ordered Rb0.5K0.5O in No. 59 by r2SCAN → E_form -1.1 eV atom⁻¹
sodium bismuth copper oxide (NaBiCu2O4) in No. 123 by r²SCAN+rVV10 → B0 114 GPa
lithium copper manganese telluride (LiCuMnTe2) in No. 43 by r2SCAN → crystal density 5.01 g cm⁻³, ΔE vs. competing phases 63 meV/atom, cohesive energy (E_coh) 3.20 eV atom⁻¹
olivine-type Ca2SiSe4 by r²SCANh → total magnetic moment per atom 0.0 μB/atom
NbIr3B2 in P6/mmm by PBE → total magnetic moment per atom 0.0 μB/atom
intermetallic RbK2Ag2Au5 in No. 65 by r2SCAN → crystal density 8.29 g cm⁻³, ΔE vs. competing phases 37 meV/atom, cohesive energy (E_coh) 2.77 eV atom⁻¹, density of states at the Fermi energy 0.18 per eV per atom
intermetallic HfCuGa in No. 194 by r2SCAN → E_form -0.4 eV atom⁻¹
NaCdOF in P4/mmm by r2SCAN → atomic volume 13 Å³ per atom
sodium zinc zirconium fluoride (NaZnZr2F11) in No. 12 by r2SCAN → crystal density 3.74 g cm⁻³, ΔE vs. competing phases 4 meV/atom, cohesive energy (E_coh) 5.21 eV atom⁻¹
barium lutetium hafnium oxide (Ba4Lu2Hf4O15) in No. 4 by HSE06 → E_form -3.5 eV atom⁻¹
NaGdTiGeO6 in No. 4 by r²SCAN+U → largest atomic magnetic moment 6.87 μ_B, μ0M 0.00 T, min(E_non-FM) − EFM -1 meV per magnetic atom
Mn7Zr2S11 in C2/m by r²SCAN+rVV10 → atomic volume 19 Å³ per atom